First-principles data

* PaOF3(01-12) surface (R-3c): r²SCAN+rVV10 surface energy 0.67 J/m²
* BaCaIr4 (P-3m1): r2SCAN meta-GGA net magnetic moment 0.00 μB per atom